crystal; space group; case; method; remark; result
In₂GeHfO₇; Cm; (001) in-plane biaxial strain of -3%; DFT (PBEsol); -; "strain energy E_s 17.09 meV/atom; mean in-plane normal stress in the tension-positive convention -6.389 GPa"
Si₃GeN₄SeO; P1; +1.5% biaxial strain parallel to (100), zero out-of-plane strain; r2SCAN meta-GGA; -; "strain energy E_s 6.503 meV/atom; mean in-plane normal stress in the tension-positive convention 5.221 GPa"
zincblende cadmium(II) telluride; F4̄3m; -0.5% strain applied along the [111] axis; DFT (PBE); -; "strain energy E_s 0.131 meV/atom; uniaxial stress σ (positive in tension) -0.231 GPa"
NiCu₂Al; R3̄m; +1.5% strain applied along the [0001] axis; EAM (force field); -; "strain energy E_s 1.248 meV/atom; uniaxial stress σ (positive in tension) 2.093 GPa"
alpha-diplatinum silicide; -; uniaxial [100] strain of +3.6%, laterally clamped; DFT (PBEsol); doubtful; strain energy E_s 18.54 meV/atom
ordered Ge₀.₆Si₀.₄; R3̄m; (0001) in-plane biaxial strain of -1.2%; DFT (PBEsol); -; "strain energy E_s 3.902 meV/atom; mean in-plane normal stress in the tension-positive convention -2.368 GPa"
Ge₂As₂Te₅; P3̄m1; (0001) in-plane biaxial strain of -2%; DFT-LDA; -; "strain energy E_s 6.775 meV/atom; mean in-plane normal stress in the tension-positive convention -2.096 GPa"
HfSnO₄; Cmmm; (001) in-plane biaxial strain of +0.5%; PET-OMat-S (machine-learned potential); -; "strain energy E_s 0.600 meV/atom; mean in-plane normal stress in the tension-positive convention 1.524 GPa"
MgZn5O6; P-4m2; -0.75% uniaxial strain along [100]; DFT (PBE); -; "strain energy E_s 0.298 meV/atom; uniaxial stress σ (positive in tension) -0.943 GPa"
ordered Cd₀.₆Zn₀.₄Se; R3m; +1.5% biaxial strain parallel to (112̄0), zero out-of-plane strain; SevenNet-0 (machine-learned potential); -; "strain energy E_s 4.113 meV/atom; mean in-plane normal stress in the tension-positive convention 1.551 GPa"
AgAu₂; Cmcm; (001) in-plane biaxial strain of -0.5%; PET-MAD-S 1.6 (machine-learned potential); -; "strain energy E_s 0.264 meV/atom; mean in-plane normal stress in the tension-positive convention -0.485 GPa"
Mg₅HgSTe₂Se₃; Cm; (100) in-plane biaxial strain of +2.4%; PET-MAD-S 1.6 (machine-learned potential); -; "strain energy E_s 5.939 meV/atom; mean in-plane normal stress in the tension-positive convention 1.378 GPa"